monoclinic Nb₂O₅ (C2/m), +1% axial strain in the [001] direction by DFT (PBEsol) -> lowest zone-center optical phonon frequency (negative if imaginary) 88.19 cm-1, ⟨ε∞⟩ 4.244, long-wavelength index of refraction (isotropic average) 2.060 [observed: unstrained Nb2O5 (B, C2/c): refractive index = 2.64 (at 632.8 nm)]
monoclinic Ge₅Si₃ (Pm), (001) in-plane biaxial strain of +2.4% by GFN1-xTB (tight binding) -> lowest zone-center optical phonon frequency (negative if imaginary) 57.59 cm-1
Y10CuAu (I4/mmm), on the lattice of La10CuAu by DFT (PBEsol) -> lowest zone-center optical phonon frequency (negative if imaginary) 35.99 cm-1
orthorhombic Bi₂MgSr₂ (Cmc2₁) by r2SCAN meta-GGA -> lowest zone-center optical phonon frequency (negative if imaginary) 46.60 cm-1
normal spinel SnZn₂O₄ (Fd3̄m), constrained to the Zn₂PbO₄ lattice by MACE-MPA-0 (machine-learned potential) -> lowest zone-center optical phonon frequency (negative if imaginary) 85.90 cm-1
tetragonal Ni₂RhSc (P4/mmm), constrained to the ScRhPt₂ lattice by DFT (PBEsol) -> lowest zone-center optical phonon frequency (negative if imaginary) 94.13 cm-1
rhombohedral Ga₂CuBa (R3̄m) by DFT (PBEsol) -> lowest zone-center optical phonon frequency (negative if imaginary) 76.98 cm-1, ab-plane electron-phonon resistivity at 300 K 27.34 uOhm cm, phonon contribution to the c-axis resistivity at 300 K 66.26 uOhm cm, electron-phonon coupling constant λ 0.808, mean free path of electrons at 300 K 4.649 nm
InGaAl4P2As4 (Cm), +2% biaxial strain in the (100) plane by DFT (PBEsol) -> lowest zone-center optical phonon frequency (negative if imaginary) 66.20 cm-1
Cd4Se2STe (Pm) by PET-OMat-S (machine-learned potential) -> lowest zone-center optical phonon frequency (negative if imaginary) 28.50 cm-1
orthorhombic PdMg₂O₄ (Cmmm) by r2SCAN meta-GGA -> lowest zone-center optical phonon frequency (negative if imaginary) 169.3 cm-1, ⟨ε∞⟩ 4.628, long-wavelength index of refraction (isotropic average) 2.151
La3LuS6 (P3m1) by r2SCAN meta-GGA -> lowest zone-center optical phonon frequency (negative if imaginary) 47.71 cm-1, ⟨ε∞⟩ 6.328, long-wavelength index of refraction (isotropic average) 2.515, birefringence n∥ − n⊥ relative to the optic axis -0.038
Ga5AlP6 (P3m1) by r2SCAN meta-GGA -> lowest zone-center optical phonon frequency (negative if imaginary) 52.87 cm-1, ⟨ε∞⟩ 9.008, long-wavelength index of refraction (isotropic average) 3.001, birefringence n∥ − n⊥ relative to the optic axis -0.010
MgO2 (Pa-3), -4.5% biaxial strain in the (001) plane by HSE06 hybrid DFT -> lowest zone-center optical phonon frequency (negative if imaginary) 208.9 cm-1
wurtzite CdSe (P63mc), +2% biaxial strain in the (10-10) plane by HSE06 hybrid DFT -> lowest zone-center optical phonon frequency (negative if imaginary) 38.37 cm-1
monoclinic VTaTi₂C₄ (P2/m) by DFT (PBEsol) -> lowest zone-center optical phonon frequency (negative if imaginary) 185.0 cm-1, electron-phonon coupling constant λ 0.539, mean free path of electrons at 300 K 4.612 nm
tetragonal WZn₂CdAs₄ (I4̄2m), constrained to the MgZn₂WAs₄ lattice by DFT (PBEsol) -> lowest zone-center optical phonon frequency (negative if imaginary) 38.61 cm-1
orthorhombic ZnAuHf₄ (Cmmm) by r2SCAN meta-GGA -> lowest zone-center optical phonon frequency (negative if imaginary) 63.33 cm-1
tetragonal Al₃Fe₄Si (P4/mmm) by HSE06 hybrid DFT (remark: doubtful: it relaxed to a cell whose proportions differ from the given one's by over 8%) -> lowest zone-center optical phonon frequency (negative if imaginary) 105.6 cm-1
rock salt ZrN, (111) in-plane biaxial strain of -1.6% by MACE-MPA-0 (machine-learned potential) -> lowest zone-center optical phonon frequency (negative if imaginary) 425.0 cm-1
cubic RhTi₂ (Fd3̄m) by r2SCAN meta-GGA -> lowest zone-center optical phonon frequency (negative if imaginary) -163.9 cm-1
monoclinic Ta₆O (C2/m), under 10 GPa by DFT (PBEsol) -> lowest zone-center optical phonon frequency (negative if imaginary) 97.03 cm-1
tetragonal Al₂InP₃ (I4̄m2), +2% axial strain in the [001] direction by r2SCAN meta-GGA -> lowest zone-center optical phonon frequency (negative if imaginary) 92.05 cm-1, mean κ_lat (T = 300 K) 34.63 W m-1 K-1, κph(300 K) perpendicular to the c axis 40.46 W m-1 K-1, mean phonon thermal conductivity κph at 300 K, excluding phonon-isotope scattering 34.71 W m-1 K-1
rhombohedral Pb₄SSe₂Te (R3m), (112̄0) in-plane biaxial strain of +1.5% by PET-OMat-S (machine-learned potential) -> lowest zone-center optical phonon frequency (negative if imaginary) 20.37 cm-1
triclinic GaAlZn₃CdNa₂O₈ (P1) by MACE-MPA-0 (machine-learned potential) -> lowest zone-center optical phonon frequency (negative if imaginary) 79.80 cm-1
tetragonal Al₃NAs₂ (I4̄m2) by DFT (PBEsol) -> lowest zone-center optical phonon frequency (negative if imaginary) 78.83 cm-1, mean κ_lat (T = 300 K) 17.28 W m-1 K-1, κph(300 K) perpendicular to the c axis 20.47 W m-1 K-1, mean phonon thermal conductivity κph at 300 K, excluding phonon-isotope scattering 17.28 W m-1 K-1
trigonal Sn₄HfSe₉Te (P3m1) by r2SCAN+rVV10 -> lowest zone-center optical phonon frequency (negative if imaginary) 11.80 cm-1
rhombohedral Zn₃Al (R3̄m), (0001) in-plane biaxial strain of -1.5% by DFT (PBEsol) -> lowest zone-center optical phonon frequency (negative if imaginary) 108.8 cm-1
cubic IrLiRb₂O₆ (Fm3̄m) by DFT (PBEsol) -> lowest zone-center optical phonon frequency (negative if imaginary) 108.4 cm-1, onset of the high-absorption region (α ≥ 10/μm) 1.116 eV, power reflection coefficient at 589 nm 56.26 %, RI at 589 nm 2.053, optical extinction coefficient at a wavelength of 589 nm 3.075, RI at 193 nm 2.055
cubic SnSi₇C₈ (F4̄3m) by GFN1-xTB (tight binding) -> lowest zone-center optical phonon frequency (negative if imaginary) 151.3 cm-1
tetragonal Ga₃La₂Ca (P4/mmm) by HISS -> lowest zone-center optical phonon frequency (negative if imaginary) 63.77 cm-1
rhombohedral Ga₃In₅Sb₈ (R3m) by PET-OMAD-S (machine-learned potential) (remark: metallic, and in good metals electrons carry most of the heat; the lattice part leaves out scattering by electrons, so may be too high) -> lowest zone-center optical phonon frequency (negative if imaginary) 19.41 cm-1, mean κ_lat (T = 300 K) 7.130 W m-1 K-1, κph(300 K) perpendicular to the c axis 7.795 W m-1 K-1, κL along the c axis at 300 K 5.799 W m-1 K-1, mean phonon thermal conductivity κph at 300 K, excluding phonon-isotope scattering 7.173 W m-1 K-1
tetragonal AlAsS₄ (I4̄) by r2SCAN+D4 -> lowest zone-center optical phonon frequency (negative if imaginary) 103.1 cm-1, ⟨ε∞⟩ 5.193, long-wavelength index of refraction (isotropic average) 2.279, birefringence n∥ − n⊥ relative to the optic axis 0.057